{"compound": "bare Co(0001)", "system": "reaction Ru(chd)(CO)3 → Ru(chd)(CO)2* + CO* (Ru(chd)(CO)3 = tricarbonyl(1,3-cyclohexadiene)ruthenium), 0.84 nm² cell", "method": "rev-vdW-DF2//r2SCAN+rVV10", "remark": "r2SCAN+rVV10 missed its lab check on barriers; a lower path may exist; a structure isn't fully relaxed", "activation barrier relative to the adsorbed state [eV]": 0.14, "transition-state energy referenced to the reactants at infinite separation [eV]": -2.45}